Calculated properties

crystal  space group  case  theory  remark  energy of substitution [eV]
VRuFePt  Pmmm  Pd dopant on a Pt site (Pd_Pt), site fraction 1/8  MACE-MPA-0 (machine-learned potential)  -  0.74
In3AlAs4  Amm2  Mg substituting for In (site 1 of 2), 1 in 12  GGA-PBEsol  -  0.05
YZnGa2  P4/mmm  Ca dopant on an Y site (Ca_Y), site fraction 1/8  r2SCAN+SOC  doubtful: it includes the strain energy of another functional's geometry  1.16
gamma-GaSe  R3m  Ir substituting for Se (site 1 of 2), 1 in 14  HSE06 hybrid DFT  doubtful: it includes the strain energy of another functional's geometry  3.80
LaCuO3  R-3c  Cl substituting for O, 1 in 24  SevenNet-0 (machine-learned potential)  -  1.47
Zr4PtAg  P4/mmm  Ni substituting for Pt, 1 in 4  r2SCAN meta-GGA  -  1.55
La2Rh3ZnP4  P-4m2  Li dopant on a Zn site (Li_Zn), site fraction 1/4  r2SCAN meta-GGA  -  -0.92
Fr3Cu3As2  R-3m  Sb dopant on an As site (Sb_As), site fraction 1/8  HSE06 hybrid DFT  -  0.19
GeGa2O4  Ama2  F dopant on an O site (F_O) (site 1 of 3), site fraction 1/24  SevenNet-0 (machine-learned potential)  -  -0.39
Ca2NbNi3As4  C222  P dopant on an As site (P_As) (site 3 of 3), site fraction 1/12  GGA-PBEsol  -  -0.49
Ca5Pd2  P-1  Ti dopant on a Ca site (Ti_Ca) (4-fold site), site fraction 1/20  MS-PBEl  doubtful: it includes the strain energy of another functional's geometry  1.18
GaAl5As3Sb3  P3m1  Se dopant on an As site (Se_As) (next to 3 Al and 1 Ga), site fraction 1/12  HSE06 hybrid DFT  doubtful  0.59
Pd3As  P1  Pb dopant on an As site (Pb_As), site fraction 1/8  r2SCAN-L  doubtful: it includes the strain energy of another functional's geometry  0.81
Ga4As3Sb  I-42m  Pb dopant on a Ga site (Pb_Ga), site fraction 1/20  WC  doubtful: it includes the strain energy of another functional's geometry  1.49
InAuZrTe3  P-1  Zn dopant on an In site (Zn_In), site fraction 1/6  HSE06 hybrid DFT  doubtful: it includes the strain energy of another functional's geometry  0.93
akimotoite (MgSiO3)  R-3  As substituting for Mg, 1 in 8  PET-OMat-S (machine-learned potential)  -  7.45